DFT results

Task: estimate the r2SCAN result for Al2Pt4TiSc (P4/mmm) (on the lattice of ScTiNi4Al2) (remark: without LO-TO splitting).
Answer: highest phonon wavenumber at q = 0 (without LO–TO splitting) 432 cm⁻¹

Task: estimate the HSE06 result for Ga2Rh3Ca (P6/mmm) (remark: without LO-TO splitting).
Answer: highest phonon wavenumber at q = 0 (without LO–TO splitting) 288 cm⁻¹

Q: What does r2SCAN+D3(BJ) give for SbTeCl (C2/m) (on the lattice of SbSeCl) (remark: without LO-TO splitting)?
A: The highest phonon wavenumber at q = 0 (without LO–TO splitting) is 198 cm⁻¹.

Q: What does rVV10 give for RuO4 (ruthenium tetroxide) (C2/c) (at 6 GPa) (remark: without LO-TO splitting)?
A: The highest phonon wavenumber at q = 0 (without LO–TO splitting) is 944 cm⁻¹.

Q: What does rVV10 give for PtSe2I6 (P-1) (on the lattice of PtSe2Br6) (remark: without LO-TO splitting)?
A: The highest phonon wavenumber at q = 0 (without LO–TO splitting) is 223 cm⁻¹.

Task: estimate the LDA result for CdK2Br2Cl2 (C2/m) (-0.75% biaxial strain in the (001) plane) (remark: without LO-TO splitting).
Answer: highest phonon wavenumber at q = 0 (without LO–TO splitting) 241 cm⁻¹

Q: What does PBEsol give for CuPt2W (P4/mmm) (-0.75% biaxial strain in the (100) plane) (remark: without LO-TO splitting)?
A: The highest phonon wavenumber at q = 0 (without LO–TO splitting) is 227 cm⁻¹.

Task: estimate the r2SCAN result for Ga3SbNAs3 (Pmm2) (on the lattice of Ga3AlNAs3) (remark: without LO-TO splitting).
Answer: highest phonon wavenumber at q = 0 (without LO–TO splitting) 443 cm⁻¹

Task: estimate the HSE06 result for HgRb2SiSe4 (I-42m) (remark: without LO-TO splitting).
Answer: highest phonon wavenumber at q = 0 (without LO–TO splitting) 411 cm⁻¹

Q: What does PET-MAD-S 1.6 (machine-learned potential) give for Ga3Ag2Ca (P6/mmm) (remark: without LO-TO splitting)?
A: The highest phonon wavenumber at q = 0 (without LO–TO splitting) is 218 cm⁻¹.

Task: estimate the PBEsol result for PtNiSi (P42/mmc) (remark: without LO-TO splitting).
Answer: highest phonon wavenumber at q = 0 (without LO–TO splitting) 429 cm⁻¹

Task: estimate the PBEsol result for Ag8TiZrSc2 (I4/mmm) (remark: without LO-TO splitting).
Answer: highest phonon wavenumber at q = 0 (without LO–TO splitting) 241 cm⁻¹

Q: What does MACE-MPA-0 (machine-learned potential) give for VWZrN2 (Cc) (remark: without LO-TO splitting)?
A: The highest phonon wavenumber at q = 0 (without LO–TO splitting) is 492 cm⁻¹.

Q: What does PBEsol give for PtKO6I (P312) (-0.75% biaxial strain in the (11-20) plane) (remark: without LO-TO splitting)?
A: The highest phonon wavenumber at q = 0 (without LO–TO splitting) is 650 cm⁻¹.

Q: What does PET-MAD-S 1.6 (machine-learned potential) give for ZrAuCu4 (F-43m) (-0.8% biaxial strain in the (111) plane) (remark: without LO-TO splitting)?
A: The highest phonon wavenumber at q = 0 (without LO–TO splitting) is 345 cm⁻¹.

Task: estimate the HSE06 result for CdNaAgSiS4 (I-4) (on the lattice of AgCuCdSiS4) (remark: without LO-TO splitting).
Answer: highest phonon wavenumber at q = 0 (without LO–TO splitting) 553 cm⁻¹

Task: estimate the PET-MAD-S 1.6 (machine-learned potential) result for Sn9Si (R3m) (remark: without LO-TO splitting).
Answer: highest phonon wavenumber at q = 0 (without LO–TO splitting) 312 cm⁻¹

Q: What does PBEsol give for Ga2AgLiTe4 (I-42m) (remark: without LO-TO splitting)?
A: The highest phonon wavenumber at q = 0 (without LO–TO splitting) is 355 cm⁻¹.

Q: What does MACE-MPA-0 (machine-learned potential) give for TiNb5Sb2 (P-4m2) (remark: without LO-TO splitting)?
A: The highest phonon wavenumber at q = 0 (without LO–TO splitting) is 233 cm⁻¹.

Task: estimate the r2SCAN+rVV10 result for SnMoSSe3 (P3m1) (at 1.5 GPa) (remark: without LO-TO splitting).
Answer: highest phonon wavenumber at q = 0 (without LO–TO splitting) 320 cm⁻¹

Q: What does PET-OMat-S (machine-learned potential) give for Zn2FeZr3 (P4/mmm) (remark: without LO-TO splitting)?
A: The highest phonon wavenumber at q = 0 (without LO–TO splitting) is 212 cm⁻¹.

Task: estimate the PBEsol result for MoNa3O3F3 (R3) (remark: without LO-TO splitting).
Answer: highest phonon wavenumber at q = 0 (without LO–TO splitting) 900 cm⁻¹

Q: What does rVV10 give for Se2Br (C2/m) (remark: without LO-TO splitting)?
A: The highest phonon wavenumber at q = 0 (without LO–TO splitting) is 236 cm⁻¹.

Q: What does r2SCAN give for In2ScYN4 (C2/m) (+2.4% biaxial strain in the (001) plane, other dimensions held) (remark: without LO-TO splitting)?
A: The highest phonon wavenumber at q = 0 (without LO–TO splitting) is 567 cm⁻¹.

Task: estimate the PBEsol result for AlB4N5 (R3m) (+1% biaxial strain in the (0001) plane) (remark: without LO-TO splitting).
Answer: highest phonon wavenumber at q = 0 (without LO–TO splitting) 1239 cm⁻¹

Q: What does PBEsol give for PbSrLi2As2 (P-3m1) (remark: without LO-TO splitting)?
A: The highest phonon wavenumber at q = 0 (without LO–TO splitting) is 346 cm⁻¹.

Q: What does HSE06 give for BiY2O2 (I4/mmm) (-1.2% biaxial strain in the (100) plane) (remark: without LO-TO splitting)?
A: The highest phonon wavenumber at q = 0 (without LO–TO splitting) is 545 cm⁻¹.

Q: What does PBEsol give for AlAgZr (P-6m2) (-1.5% uniaxial strain along [0001]) (remark: without LO-TO splitting)?
A: The highest phonon wavenumber at q = 0 (without LO–TO splitting) is 309 cm⁻¹.

Task: estimate the r2SCAN result for Ti2Sn (P63/mmc) (remark: without LO-TO splitting).
Answer: highest phonon wavenumber at q = 0 (without LO–TO splitting) 286 cm⁻¹

Q: What does r2SCAN give for InPS3Se (P1) (remark: without LO-TO splitting)?
A: The highest phonon wavenumber at q = 0 (without LO–TO splitting) is 543 cm⁻¹.

Task: estimate the PBEsol result for Pb2AsI (R3m) (remark: without LO-TO splitting).
Answer: highest phonon wavenumber at q = 0 (without LO–TO splitting) 144 cm⁻¹

Q: What does PBEsol give for full-Heusler AlFeCo2 (-0.75% uniaxial strain along [111]) (remark: without LO-TO splitting)?
A: The highest phonon wavenumber at q = 0 (without LO–TO splitting) is 370 cm⁻¹.